Computed values

PBEsol predicts that V3Re5 (P4/mmm) (remark: without LO-TO splitting) has a highest phonon wavenumber at q = 0 (without LO–TO splitting) of 303 1/cm.
PET-OMAD-S (machine-learned potential) predicts that hafnium vanadium titanium nitride (HfVTi$_{2}$N$_{4}$) (I4/mmm, #139) (remark: not the ground state; without LO-TO splitting) has a highest phonon wavenumber at q = 0 (without LO–TO splitting) of 623 1/cm.
r²SCAN predicts that Pt$_{2}$Ga$_{2}$Al intermetallic (P-3m1, #164) (fixed Ni$_{2}$Ga$_{2}$Al cell) has a ρλ along the c-axis of 19.69 10⁻¹⁶ Ω m².
PBEsol gives iron nitride (FeN$_{4}$) (P-1, #2) ((001) biaxial strain, ε$_{∥}$ = -3%, ε$_{⊥}$ = 0) a computed bandgap energy of 0.0 eV.